Computed values

r2SCAN predicts that the (100) surface of Zn2BeS3 (space group P-4m2) has a surface formation energy of 0.56 J/m^2.
HSE06 predicts that ordered Na1.5Li0.5PdH6 (space group P-4m2) has a computed band-gap energy of 3.59 eV.
r2SCAN predicts that AgBiHg2Ti4O12 (space group Immm) has a r2SCAN electronic dielectric constant of 8.08.
DD-RSH-CAM with r2SCAN's spin-orbit coupling predicts that Pb3Sb8S15 (space group C2/c) has a computed band-gap energy of 2.20 eV. When it is measured, the band gap is 1.6 eV (fülöppite).
r2SCAN gives the (0001) surface of Cs4MgBi2 (space group R-3m) a surface formation energy of 0.11 J/m^2.
r2SCAN predicts that Y4Sc7ZrO16 (space group Pm) (remark: the magnetic order is undecided) has a net spin moment of 0.05 Bohr magnetons per atom.
r2SCAN predicts that Li2MgSi (space group F-43m) has a bulk modulus of 47 GPa.
r2SCAN+rVV10 gives K2SrMo2O8 (space group R-3m) a heat of formation of -2.52 eV/atom.
PBEsol gives the (001) surface of TiPdPb (space group Pnma) a workfunction of 4.12 eV.
r2SCAN+rVV10 gives Tl2RhIrS4 (space group R-3m) a heat of formation of -0.48 eV/atom.
r2SCAN+rVV10 predicts that the (11-1) surface of NbO2 (space group P21/c) has a workfunction of 3.64 eV.
HSE06 predicts that CaAgBiTe3 (space group R3m) has a computed band-gap energy of 1.04 eV.